Calculated properties

Within revPBE, Zn substituting for Cu in Be2Cu [Fd-3m] (1 in 8) is found to have a substitutional energy of 0.24 eV.
Within DFT-PBEsol, tungsten substituting for tantalum in ferroelectric TaLiO₃ (on 1 of 8 sublattice sites) is found to have a substitutional energy of 3.37 eV.
Within r²SCAN+D3(BJ), sulfur substituting for selenium (site 1 of 2) in alpha-AuSe [C2/m, No. 12] (on 1 of 12 sublattice sites) is found to have a substitutional energy of -0.09 eV.
Within AM05, zinc substituting for aluminum (next to 3 As and 1 Sb) in Al₂AsSb [R3m, No. 160] (on 1 of 14 sublattice sites) (remark: doubtful: it includes the strain energy of another functional's geometry) is found to have a substitutional energy of 0.75 eV.
Sulfur substituting for nitrogen (site 2 of 2) in BN [P6̄m2, No. 187] (on 1 of 18 sublattice sites) was studied in rev-vdW-DF2, where its substitutional energy equals 5.34 eV.
Within optB88-vdW, bismuth substituting for magnesium in ZnMgCl₄ [C2/m, No. 12] (biaxially strained by +1.6% in (100) (hexagonal {0001}), doped at 1 in 6) (remark: doubtful: it includes the strain energy of another functional's geometry) is found to have a substitutional energy of 5.22 eV.
Within PET-OMat-S (machine-learned potential), indium substituting for silicon in Ru₂LuSi₂ [I4/mmm, No. 139] (on 1 of 10 sublattice sites) is found to have a substitutional energy of 2.75 eV.
Within DFT-r2SCAN, phosphorus substituting for arsenic in rock-salt SnAs (on 1 of 16 sublattice sites) (remark: doubtful: it includes the strain energy of another functional's geometry) is found to have a substitutional energy of 0.17 eV.
Within DFT-PBEsol, tantalum substituting for niobium in WC-type NbN [P6̄m2, No. 187] (on 1 of 18 sublattice sites) is found to have a substitutional energy of -0.02 eV.
Selenium substituting for antimony in beta-MgAgSb (on 1 of 8 sublattice sites) was studied in revPBE (remark: doubtful: it includes the strain energy of another functional's geometry), where its substitutional energy equals -0.91 eV.
Iron substituting for cobalt in Co₂Ta [Fd3̄m, No. 227] (on 1 of 16 sublattice sites) was studied in DFT-PBEsol, where its substitutional energy equals 0.00 eV.
W substituting for Nb in TaNbC2 [R-3m] (1 in 7) was studied in WC (remark: doubtful: it includes the strain energy of another functional's geometry), where its substitutional energy equals 1.63 eV.
Within PET-OMat-S (machine-learned potential), hafnium substituting for zirconium (site 1 of 3) in TiZr₅N₆ [Pmmm, No. 47] (on 1 of 10 sublattice sites) is found to have a substitutional energy of -0.10 eV.
Niobium substituting for molybdenum in MoW₂Si₆ [C222, No. 21] (on 1 of 4 sublattice sites) was studied in PET-MAD-S 1.6 (machine-learned potential), where its substitutional energy equals -0.28 eV.
Cl substituting for Te in PtBiTe [P213] (1 in 8) was studied in SevenNet-l3i5 (machine-learned potential), where its substitutional energy equals 0.46 eV.
Within DFT-PBE, arsenic substituting for phosphorus (site 2 of 3) in a sheet of SiP (on 1 of 18 sublattice sites) is found to have a substitutional energy of 0.18 eV.